Computed values

r2SCAN run on Ga vacancy with added 2 H near the interface of pseudomorphic Al0.25Ga0.75N on GaN(0001), 4.2 Å into the Al0.25Ga0.75N from interface 1, the Ga face, (0001), of GaN against Al0.25Ga0.75N (remark: one site in one model; not checked against measurements) finished: binding energy (positive if bound) relative to 2 free H atoms (charge 0 before and after) = 9.32 eV, binding energy (positive if bound) relative to 2 free H atoms (charge -1 before and after) = 9.55 eV, binding energy (positive if bound) relative to 2 free H atoms (Fermi level at mid-gap of GaN) = 9.55 eV, binding energy (positive if bound) relative to 2 free H atoms (Fermi level at the CBM of GaN) = 7.82 eV
r2SCAN run on oxygen vacancy with 2 incorporated hydrogen atoms near the interface of amorphous SiO2 on amorphous InGaZnO4, 3.1 Å into the amorphous InGaZnO4 from interface 2 (remark: one site in one model; a lower structure may be missing; not checked against measurements) finished: binding energy (positive if bound) relative to 2 free H atoms (charge +2 before and after) = 5.86 eV
HISS run on O vacancy with 2 H atoms added near the interface between SiO2 and the polar faces of Al0.25Ga0.75N, 1.0 Å into the amorphous SiO2 from interface 1, the metal face, (0001), of Al0.25Ga0.75N against SiO2 (remark: one site in one model; includes a wider rearrangement of the stack; not checked against measurements) finished: binding energy (positive if bound) relative to 2 free H atoms (charge +2 before and after) = 5.83 eV, binding energy (positive if bound) relative to 2 free H atoms (Fermi level at mid-gap of Al0.25Ga0.75N) = 5.83 eV
r2SCAN run on O vacancy with 2 H atoms added near the interface between SiO2 and the polar faces of GaN, 2.5 Å into the amorphous SiO2 from interface 1, the Ga face, (0001), of GaN against SiO2 (remark: one site in one model; the defect moves or rebonds away from this site; not checked against measurements) finished: binding energy (positive if bound) relative to 2 free H atoms (charge +2 before and after) = 5.81 eV, binding energy (positive if bound) relative to 2 free H atoms (Fermi level at mid-gap of GaN) = 5.61 eV
HSE06 run on an O vacancy with added 2 H near the interface of amorphous La2O3 on amorphous SiO2, 1.8 Å into the amorphous La2O3 from interface 1 (remark: one site in one model; the defect moves or rebonds away from this site; a lower structure may be missing; the passivant doesn't stay bonded at the defect; an unsure charge correction; its depth differs with its charge; not checked against measurements) finished: binding energy (positive if bound) relative to 2 free H atoms (Fermi level at the VBM of amorphous La2O3) = 10.66 eV, binding energy (positive if bound) relative to 2 free H atoms (Fermi level at mid-gap of amorphous La2O3) = 5.94 eV
r2SCAN run on regular Ge-Ge bond with 2 added H in the interfacial region of GeO2 on Ge(001), 1.1 Å into the Ge from interface 1 (remark: one site in one model; not checked against measurements) finished: binding energy (positive if bound) relative to 2 free H atoms (charge 0 before and after) = 4.23 eV, binding energy (positive if bound) relative to 2 free H atoms (Fermi level at the VBM of Ge) = 4.23 eV, binding energy (positive if bound) relative to 2 free H atoms (Fermi level at mid-gap of Ge) = 4.23 eV, binding energy (positive if bound) relative to 2 free H atoms (Fermi level at the CBM of Ge) = 4.23 eV
r2SCAN run on an O vacancy with added 2 H near the interface of amorphous Al2O3 on amorphous SiO2, 5.2 Å into the amorphous Al2O3 from interface 1 (remark: one site in one model; not checked against measurements) finished: binding energy (positive if bound) relative to 2 free H atoms (charge 0 before and after) = 6.13 eV, binding energy (positive if bound) relative to 2 free H atoms (Fermi level at the CBM of amorphous Al2O3) = 5.84 eV
r2SCAN run on O vacancy with 2 H atoms added near the interface between Al2O3 and GaN(0001), 1.1 Å into the amorphous Al2O3 from interface 1, the Ga face, (0001), of GaN against Al2O3 (remark: one site in one model; includes a wider rearrangement of the stack; not checked against measurements) finished: binding energy (positive if bound) relative to 2 free H atoms (charge +1 before and after) = 4.34 eV